First-principles data

1. cubic LiOsSn$_2$O$_6$ (space group Fm$\bar{3}$m, cubic): r2SCAN density of states within about 0.2 eV of the Fermi level 0.297 states/eV per atom
2. Ag6NBr3 (space group Fm-3m): PET-OMat-S (machine-learned potential) energy of formation 0.17 eV/atom